GGA-PBEsol run on orthorhombic PtSrH4 (Immm, orthorhombic), shear strain of +3.38% between the [001] and [100] directions finished: calculated smallest direct gap = 1.816 eV
LDA run on hexagonal NiBaS3 (P6_3/mmc, hexagonal), at the lattice parameters of BaPdS3 finished: density of states within about 0.2 eV of the Fermi level = 0.255 states/eV per atom
r2SCAN+D3(BJ) run on monoclinic C4H9PO4S (Pc, monoclinic), uniaxial strain ε = +3% along [001] finished: hole mass (harmonic mean over directions) = 1.875 m_e, energy relative to the unstrained cell = 0.375 meV/atom, uniaxial stress, positive in tension = 0.380 GPa
HSE06 run on trigonal RhSBr (P3m1, trigonal) finished: calculated band gap = 1.79 eV
SCAN run on GaSnBi (I4mm), +1% biaxial strain in the (100) plane finished: density of states within about 0.2 eV of the Fermi level = 0.493 states/eV per atom, mean Fermi velocity = 11.13 10⁵ m/s
HSE06 run on tetragonal GaAgKBO4 (I-4, tetragonal) finished: calculated band gap = 3.30 eV
r²SCAN run on trigonal Al4NP2As (P3m1, trigonal) finished: volume = 18.3 Å³/atom
HSE06 run on tetragonal CuAgCs2Br6 (I4/mmm, tetragonal), +2% (001) biaxial strain (remark: doubtful) finished: calculated smallest direct gap = 0.541 eV